WSiC2 [P63mc], -3% biaxial strain in the (11-20) plane by DFT-PBEsol => electronic density of states near the Fermi level (within about 0.2 eV) 0.445 states/eV per atom, total energy per atom referenced to zero strain 31.28 meV/atom, average in-plane stress (tensile positive) -14.38 GPa
PdNiGe2 [P21/m], -0.75% axial strain in the [010] direction by DFT-PBE => electronic density of states near the Fermi level (within about 0.2 eV) 0.350 states/eV per atom
Sn2SeCTe5 [P3m1], external pressure of 2 GPa by DFT-r2SCAN (remark: doubtful) => electronic density of states near the Fermi level (within about 0.2 eV) 0.208 states/eV per atom
Ta3W4Ag [Pm] by MS2 => electronic density of states near the Fermi level (within about 0.2 eV) 0.714 states/eV per atom
Au3Zn [Pm-3m] by optB88-vdW => electronic density of states near the Fermi level (within about 0.2 eV) 0.312 states/eV per atom, mean Fermi speed 10.57 10⁵ m/s, arithmetic mean of the Voigt and Reuss shear moduli 21.17 GPa, Hill-averaged Young's modulus 60.43 GPa, elastic stiffness coefficient c11 149.8 GPa, elastic stiffness coefficient c12 131.8 GPa
MnP-type PtGe by DFT-PBEsol => electronic density of states near the Fermi level (within about 0.2 eV) 0.249 states/eV per atom
Hf3Nb2N5 [R-3m], external pressure of 3 GPa by DFT-r2SCAN => electronic density of states near the Fermi level (within about 0.2 eV) 0.304 states/eV per atom
delta-WN by DFT-r2SCAN => electronic density of states near the Fermi level (within about 0.2 eV) 0.485 states/eV per atom, mean Fermi speed 7.380 10⁵ m/s
ScBN2 [P4/mmm] by PW91 => electronic density of states near the Fermi level (within about 0.2 eV) 0.162 states/eV per atom, mean Fermi speed 4.671 10⁵ m/s
ZrMoN2 [P4/mmm], fixed ZrTiN2 cell by DFT (LDA) => electronic density of states near the Fermi level (within about 0.2 eV) 0.614 states/eV per atom, mean Fermi speed 5.374 10⁵ m/s
CuCrTe2 [P-4m2], -1% uniaxial strain along [100] by DFT-PBEsol => electronic density of states near the Fermi level (within about 0.2 eV) 0.489 states/eV per atom, spin polarization ratio near the Fermi energy 99.19 %, largest local magnetic moment (spin contribution) 3.148 Bohr magnetons, total energy per atom referenced to zero strain 0.295 meV/atom, uniaxial stress (tension positive) -0.322 GPa
Sc3RuIr2P3 [Amm2] by rVV10 => electronic density of states near the Fermi level (within about 0.2 eV) 0.510 states/eV per atom
TiNbAl2 [Fm-3m], fixed TiNbRu2 cell by r²SCAN+rVV10 => electronic density of states near the Fermi level (within about 0.2 eV) 0.766 states/eV per atom, mean Fermi speed 3.962 10⁵ m/s
ZrNbSi4 [Amm2] by DFT-PBEsol => electronic density of states near the Fermi level (within about 0.2 eV) 0.448 states/eV per atom
Mo3CrN4 [P2/m], (001) biaxial strain, ε = +3% by DFT-PBEsol (remark: doubtful) => electronic density of states near the Fermi level (within about 0.2 eV) 0.549 states/eV per atom, total energy per atom referenced to zero strain 34.57 meV/atom, average in-plane stress (tensile positive) 18.83 GPa
Pt3SSe5 [P3m1], (0001) biaxial strain, ε = +3% by rev-vdW-DF2 => electronic density of states near the Fermi level (within about 0.2 eV) 0.235 states/eV per atom, total energy per atom referenced to zero strain 19.25 meV/atom, average in-plane stress (tensile positive) 5.082 GPa